## RhMgGe (P4/nmm, tetragonal)
r2SCAN meta-GGA results
electrons per atom (filled shells, Rh 4d): 8.5
band centre from the Fermi level (filled shells, Rh 4d): -3.24 eV
electrons per atom (filled shells, Ge 4s): 1.6
band centre from the Fermi level (filled shells, Ge 4s): -9.33 eV
electrons per atom (filled shells, Ge 4p): 3.4
band centre from the Fermi level (filled shells, Ge 4p): -3.66 eV

## Na2O2 (P-62m)
r2SCAN meta-GGA results
electrons per atom (filled shells, O 2p): 4.7
band centre from the valence band top (filled shells, O 2p): -2.79 eV

## RuY$_{3}$Si$_{2}$ (Pnma, orthorhombic)
r2SCAN meta-GGA results
electrons per atom (filled shells, Y 4d): 2.0
band centre from the Fermi level (filled shells, Y 4d): -1.97 eV
electrons per atom (filled shells, Ru 4d): 7.5
band centre from the Fermi level (filled shells, Ru 4d): -2.24 eV
electrons per atom (filled shells, Si 3p): 3.1
band centre from the Fermi level (filled shells, Si 3p): -2.33 eV

## Mo$_{2}$CrS$_{4}$ (C2/c, monoclinic)
r2SCAN meta-GGA results
electrons per atom (filled shells, Cr 3d): 4.8
band centre from the Fermi level (filled shells, Cr 3d): -2.64 eV
electrons per atom (filled shells, Mo 4d): 5.2
band centre from the Fermi level (filled shells, Mo 4d): -3.52 eV
electrons per atom (filled shells, S 3p): 4.5
band centre from the Fermi level (filled shells, S 3p): -4.83 eV